First-principles data

* monoclinic zirconia (P2$_1$/c), C-vacancy pair (C$_{O}$–V$_{O}$), charge +1, spin 1/2, on the O site with 4 Zr at a mean 2.21 Å and the O site with 3 Zr at a mean 2.09 Å, about C1 symmetry, nucleus: Zr with 6 O at 2.06 to 2.32 Å and 1 C at 2.39 Å, 2.39 Å from the atom with the most spin: PBEsol on HSE06 geometries (remark: this charge is never the stable one; the isotropic part lacks core polarization) ⁹¹Zr dipolar hyperfine term T (A∥ = a$_{iso}$ + 2T) -5.55 MHz
* monoclinic HZO (Pc), C-vacancy pair (C$_{O}$–V$_{O}$), polar orthorhombic phase, Hf and Zr in alternate (001) planes, charge +1, spin 1/2, on the O site with 2 Hf and 2 Zr at a mean 2.19 Å and the O site with 2 Hf and 2 Zr at a mean 2.19 Å, about C1 symmetry, nucleus: Zr with 6 O at 2.06 to 2.37 Å and 1 C at 2.45 Å, 2.45 Å from the atom with the most spin: HSE06 hybrid DFT (remark: this charge is never the stable one; the isotropic part lacks core polarization) ⁹¹Zr dipolar hyperfine term T (A∥ = a$_{iso}$ + 2T) -7.98 MHz